First-principles data

InGaO3 (R-3), (0001) surface, 9.4 Å film; DFT-PBEsol; nearest-neighbor distance averaged over all atoms: 1.984 angstrom; distance between the top and bottom atomic planes of the slab: 7.193 angstrom; minimum interatomic distance: 1.908 angstrom
Rh2O3(II)-type alumina(100) slab, 10.6 Å film; DFT-PBE; nearest-neighbor distance averaged over all atoms: 1.849 angstrom; distance between the top and bottom atomic planes of the slab: 9.126 angstrom; minimum interatomic distance: 1.781 angstrom
hexagonal Fe3 Sn1(0001) slab (P6_3/mmc), 6.4 Å film; DFT-PBEsol; nearest-neighbor distance averaged over all atoms: 2.487 angstrom; distance between the top and bottom atomic planes of the slab: 4.830 angstrom; minimum interatomic distance: 2.390 angstrom
lithium iodide, (001) thin film, about 15 Å thick, with Na for the outermost Li; DFT-PBEsol; nearest-neighbor distance averaged over all atoms: 2.947 angstrom; geometric thickness (center to center of the outermost atoms): 12.31 angstrom; distance from a substituted site to the nearest host atom in the film: 2.961 angstrom
monoclinic Al1 As2 Ga2 Sb1(010) slab (Cm), 8.4 Å film; DFT-PBE; nearest-neighbor distance averaged over all atoms: 2.509 angstrom; distance between the top and bottom atomic planes of the slab: 7.067 angstrom; minimum interatomic distance: 2.454 angstrom
tetragonal zirconia(100) slab (P4_2/nmc), 16.3 Å film; DFT-PBE; nearest-neighbor distance averaged over all atoms: 2.060 angstrom; distance between the top and bottom atomic planes of the slab: 14.88 angstrom; minimum interatomic distance: 2.020 angstrom
1T-NbSe2 (P-3m1), sheet, 4 layers; PBE+D3(BJ); nearest-neighbor distance averaged over all atoms: 2.596 angstrom; geometric thickness (center to center of the outermost atoms): 21.68 angstrom; average spacing between adjacent layers: 6.101 angstrom
monoclinic Al2 Ga2 Ge1 O8(001) slab (C2/m), 22.9 Å film; DFT-PBEsol; nearest-neighbor distance averaged over all atoms: 1.833 angstrom; distance between the top and bottom atomic planes of the slab: 22.26 angstrom; minimum interatomic distance: 1.742 angstrom